Calculated properties

We ran r2SCAN+U+rVV10 on Co₄CuO₅ [P-1] and found that its largest local moment is 2.57 Bohr magnetons, its volume magnetization μ0M is 0.00 T and its lowest energy among non-FM spin configurations, referenced to FM is -78 meV per magnetic atom. When BaCdZnAs2 [P4/nmm] is calculated with HSE06+D3, the theoretical VBM–CBM gap is 0.1 eV. When BeH2 [P42/mnm] (temperature: 300, bands: hse06, carriers: electrons, doping: 19) is calculated with derived from HSE06 and from r2SCAN's bands fitted to HSE06's (with spin-orbit coupling), the theoretical band gap with SOC is 4.42 eV. We ran anisotropic Eliashberg theory in r2SCAN on Ga₇Ni₂Co [I4/mmm] (spin-orbit: if heavy) and found that its anisotropic Eliashberg Tc (r2SCAN, with any spin-orbit correction) is 2.5 K. We ran r²SCAN on RbBa4Zr4N8F [I4/mmm] and found that its bulk modulus K is 88 GPa. When BeLa₂O₄ [P2₁/c] is calculated with r²SCAN, the bulk modulus K is 125 GPa. We ran HSE06+D3 on SnBeSb₂ [I-42d] and found that its theoretical minimum direct band gap is 0.70 eV, its mass density is 5.81 g/cc and its formation energy with respect to competing phases is 18 meV atom⁻¹. When YLuGeAs [R3m] (spin-orbit: if heavy) is calculated with the Boltzmann equation for a metal (on r2SCAN's electron-phonon coupling, with PBEsol's spin-orbit correction), the phonon-limited electrical resistivity at room temperature (r2SCAN, including any spin-orbit correction) is 33.44 μΩ cm, the r2SCAN electron-phonon resistivity at room temperature in the lowest-resistivity direction, including any SOC correction is 27.75 μΩ cm, the ρ_max/ρ_min over directions (r2SCAN, SOC-corrected where applicable) is 2.04, the electron mean free path λ at room temperature (r2SCAN, with any SOC correction) is 8.4 nm, the Drude scattering time τ at room temperature is 8.5 fs and the r2SCAN resistivity of a square wire of width 8 nm at room temperature, including any spin-orbit correction is 42.5 μΩ cm. We ran r2SCAN, on the structure from HSEsol, of the electrons alone, at long wavelengths on SnYCsS₄ [P-1] and found that its r2SCAN refractive index is 2.130 and its r²SCAN-calculated refractive index anisotropy Δn is 0.433. We ran r2SCAN+rVV10 on RuLi₄H₆ [R-3c] and found that its net magnetization is 0.0 μ_B/atom. When Ge₂ON₂ [P-62m] is calculated with HSE, the theoretical VBM–CBM gap is 4.3 eV. We ran r²SCAN on Ti₈Sc₆ZnMgN₁₆ [P222] and found that its G is 180 GPa and its Young's modulus of elasticity is 434 GPa. When tetragonal TlInTe2 [I4/mcm] (temperature: 300) is calculated with Boltzmann equation in r2SCAN+rVV10, the isotropically averaged lattice contribution to the thermal conductivity at room temperature (vdW-corrected r2SCAN) is 0.54 W/m·K, the minimum principal component of κph(300 K) from the BTE at the r²SCAN level is 0.31 W/m·K, the ratio of maximum to minimum directional lattice thermal conductivity at room temperature from the Boltzmann transport equation with the r2SCAN functional is 3.25, the mean relative phonon linewidth at room temperature (BTE, r2SCAN) is 5.87 % and the fractional contribution of intermode tunnelling to κph at room temperature from the phonon Boltzmann equation in r2SCAN is 11.30 %. Measurements on TlInTe2 (I4/mcm) find a thermal conductivity of 0.5 W/(m K) (TlSe type). We ran r2SCAN+rVV10 on MgCaTe₂ [R-3m] and found that its mass density is 4.59 g/cc, its formation energy with respect to competing phases is 34 meV atom⁻¹ and its cohesive energy is 3.70 eV per atom. When ZnIr₃Gd₂(10-17) [R-3m] is calculated with r²SCAN, the electron work function is 3.5 eV. We ran r2SCAN+rVV10 on Sb2Se2S [Pnma] and found that its bulk modulus K is 25 GPa. We ran r²SCAN on AlBeAsTe [Pmn2₁] and found that its theoretical VBM–CBM gap is 2.0 eV. We ran AMSET without the carriers' screening of phonons (r2SCAN's bands fitted to HSE06's, with spin-orbit coupling) on zinc diarsenide [P2₁/c] and found that its polar optical phonon (POP) fraction of intrinsic electron scattering at 600 K is 90 %, its AMSET n-type PF_best/PF_worst at 600 K and the optimal doping for the best axis is 81.7, its AMSET power factor at 600 K and optimal electron doping along the most favourable axis is 75.9 μW/(cm K²), its σ (AMSET, ne = 10¹⁹ cm⁻³, T = 600 K) is 300 S/cm and its μe (n = 10¹⁹ cm⁻³, 600 K, AMSET) is 187 cm² V⁻¹ s⁻¹. When IrMnP₈ [P-1] is calculated with r²SCAN, the theoretical minimum direct band gap is 0.45 eV. When B₂₁O₂₄N₅ [P312] is calculated with HSE, the theoretical VBM–CBM gap is 6.4 eV. When ThGe4S6 [P-1] is calculated with r2SCAN+rVV10, the net magnetization is 0.0 μ_B/atom. We ran linear response in r2SCAN on Zn₅MoHf₆ [Cmmm] and found that its electron-phonon coupling strength is 0.35. We ran r²SCAN on Pd₅ErAs [P4/mmm] and found that its G is 54 GPa and its Young's modulus of elasticity is 145 GPa. When WNiN₂ [P6₃/mmc] is calculated with Meep, on r2SCAN, the dense-line contrast of the mask is 97.7 % and the mask-induced best-focus difference between two pitches is 5.8 nm.